Formula & Space group & Method & Result \\
\hline
B2 InPd & - & LDA & bulk modulus 152 GPa \\
(20$\bar{2}$1) Os$_{3}$Zr$_{3}$Si$_{2}$B surface & P$\bar{6}$2m, No. 189 & r²SCAN & work function 4.3 eV \\
InTbSb$_{2}$ & P6$_{3}$/mmc, No. 194 & r2SCAN+rVV10 & enthalpy of formation -0.5 eV/atom \\
BaYNiO4 & P212121 & r2SCAN+U & mean atomic volume 13 Å^3/atom \\